DFT results

According to transition-state theory on r2SCAN+rVV10, the reaction SiCl2(g) → SiCl2* (addition to dangling bonds; the Si atom bridges the two sites) at the two atoms of one dimer (bare Si and bare Si) on otherwise H-covered Si(001)-2×1 (2.36 nm² cell) (remark: this method missed its lab check on barriers; a lower path may exist) has a log k (base 10, s⁻¹) referenced to the adsorbed state, T = 400 °C of 6.7, a log k (base 10, s⁻¹) referenced to the adsorbed state, T = 600 °C of 8.0, a log k (base 10, s⁻¹) referenced to the adsorbed state, T = 800 °C of 8.8 and a log k (base 10, s⁻¹) referenced to the adsorbed state, T = 1000 °C of 9.4. According to transition-state theory on rev-vdW-DF2//r2SCAN+rVV10, the reaction O-Hf(OMe)3* + H2O → O-Hf(OH)(OMe)2* + MeOH (co-reactant's ligand exchange; following O-H* + Hf(OMe)4 → O-Hf(OMe)3* + MeOH; the grafted Hf is bonded to one O and one OH of the surface) on α-cristobalite SiO2(101) with single silanols (one OH per surface Si) at 4.9 per nm² (A = 1.63 nm² per surface cell) (remark: r2SCAN+rVV10 missed its lab check on barriers; the products lie above the transition state) has a log k (base 10, s⁻¹) referenced to the adsorbed state, T = 100 °C of 9.3, a log k (base 10, s⁻¹) referenced to the adsorbed state, T = 200 °C of 10.0, a log k (base 10, s⁻¹) referenced to the adsorbed state, T = 300 °C of 10.4 and a log k (base 10, s⁻¹) referenced to the adsorbed state, T = 400 °C of 10.7.